Crystal, Space group, System, Method, Remark, Result
GeSi5C5Sn, P3m1, at 10 GPa, DFT (PBEsol), -, wavenumber of the lowest-lying optical phonon at the Brillouin zone centre (negative if imaginary) 57.93 1/cm
Sn3S5Se, P3m1, on the lattice of V3S5Se, rVV10, -, wavenumber of the lowest-lying optical phonon at the Brillouin zone centre (negative if imaginary) 25.38 1/cm
Co₃GaAl₂, "P4/mmm, #123", -, DFT (PBEsol), -, wavenumber of the lowest-lying optical phonon at the Brillouin zone centre (negative if imaginary) 152.6 1/cm
SiGeO₄, "Cc, #9", -, DFT (PBEsol), -, wavenumber of the lowest-lying optical phonon at the Brillouin zone centre (negative if imaginary) 31.21 1/cm; ε∞ (isotropic average) 2.491; isotropically averaged refractive index n(λ → ∞) 1.578
CsRbLi₂Te₂, "P4mm, #99", constrained to the CsKLi₂Te₂ lattice, DFT (PBEsol), -, wavenumber of the lowest-lying optical phonon at the Brillouin zone centre (negative if imaginary) 53.64 1/cm
SbAsTeSe₂, "Cm, #8", -, r2SCAN+D3(BJ), -, wavenumber of the lowest-lying optical phonon at the Brillouin zone centre (negative if imaginary) 12.13 1/cm
MgZnSSe, "P4̄m2, #115", (001) in-plane biaxial strain of +3%, DFT (PBEsol), -, wavenumber of the lowest-lying optical phonon at the Brillouin zone centre (negative if imaginary) 55.44 1/cm; ε∞ (isotropic average) 5.560; isotropically averaged refractive index n(λ → ∞) 2.358; linear birefringence (e-ray index minus o-ray index) -0.068
Ag2ZnSiO4, Pc, +1.5% biaxial strain in the (001) plane, r2SCAN meta-GGA, -, wavenumber of the lowest-lying optical phonon at the Brillouin zone centre (negative if imaginary) 41.35 1/cm
PtAg₃, "Pm3̄m, #221", uniaxially strained by +2% along [111], r2SCAN meta-GGA, "doubtful: differences from other cells or methods may come from unequal k-meshes, smearings or other settings", wavenumber of the lowest-lying optical phonon at the Brillouin zone centre (negative if imaginary) 105.7 1/cm
Cd2Zn3Te5, I-4m2, on the lattice of Mg2Zn3Te5, DFT (PBEsol), -, wavenumber of the lowest-lying optical phonon at the Brillouin zone centre (negative if imaginary) 31.47 1/cm
TiCr2, Fd-3m, +3.38% shear strain between [001] and [110], r2SCAN meta-GGA, -, wavenumber of the lowest-lying optical phonon at the Brillouin zone centre (negative if imaginary) 233.6 1/cm
AlNiCu₄, "P4/mmm, #123", -, SevenNet-l3i5 (machine-learned potential), -, wavenumber of the lowest-lying optical phonon at the Brillouin zone centre (negative if imaginary) 99.42 1/cm
HfThF8, I-4m2, -, r2SCAN meta-GGA, -, wavenumber of the lowest-lying optical phonon at the Brillouin zone centre (negative if imaginary) 74.00 1/cm
CsLaSe2O8, P-3m1, -, MACE-MPA-0 (machine-learned potential), -, wavenumber of the lowest-lying optical phonon at the Brillouin zone centre (negative if imaginary) 21.27 1/cm
GeSi₁₀C, "P3m1, #156", -, MACE-MPA-0 (machine-learned potential), -, wavenumber of the lowest-lying optical phonon at the Brillouin zone centre (negative if imaginary) 58.48 1/cm
CsAuF₆, "R3̄, #148", -, DFT (PBEsol), -, wavenumber of the lowest-lying optical phonon at the Brillouin zone centre (negative if imaginary) 49.64 1/cm; ε∞ (isotropic average) 2.463; isotropically averaged refractive index n(λ → ∞) 1.569; linear birefringence (e-ray index minus o-ray index) 0.018